Sc6As4SeS in C2 / PET-OMat-S (machine-learned potential) / K0 85 GPa
SmNi2B2C in I4/mmm, (100) surface, 5.4 Å film / PBEsol / workfunction 3.9 eV